reaction Rh(CH2CHCHCH2)(Cp)* → Rh(Cp)* + CH2CHCHCH2* on Rh(111) precovered with 10.2 O per nm², 1.57 nm² surface supercell
functional: rev-vdW-DF2
remark: this method missed its lab check on clean surfaces' barriers; any barrier to entering the layer is left out; DFT didn't follow the whole path
transition-state energy relative to the gas-phase reactant: -0.47 eV

dissociation of adsorbed CH<sub>3</sub>CH<sub>2</sub>I into CH<sub>3</sub>CHI* and H* on Ru(0001) bearing 1.3 hexafluoroacetylacetonate per nm², 1.59 nm² cell, hfac: hexafluoroacetylacetonate
functional: rev-vdW-DF2
remark: this method missed its lab check on clean surfaces' barriers; any barrier to entering the layer is left out; only an estimate, as no saddle converged; further bonds break past the saddle
transition-state energy relative to the gas-phase reactant: -1.10 eV

HCOOH(a) → HCO(a) + OH(a) on Mo(110) precovered with 10.7 × 10¹⁴ CO/cm², 1.12 nm² surface supercell
functional: optB88-vdW//rev-vdW-DF2
remark: the same calculation in rev-vdW-DF2 missed its lab check on clean surfaces' barriers; the barrier may be too high, as the path starts above the reactants' lowest state; any barrier to entering the layer is left out
transition-state energy relative to the gas-phase reactant: 0.14 eV

the reaction CH3CH2I* → CH2CH2I* + H* on Ir(111) precovered with 2.9 CH2CHCH2 per nm², 1.03 nm² cell
functional: rev-vdW-DF2
remark: this method missed its lab check on clean surfaces' barriers; the layer rearranges into a higher form than its reference, and a lower one may exist; any barrier to entering the layer is left out; further bonds break past the saddle
transition-state energy relative to the gas-phase reactant: -0.48 eV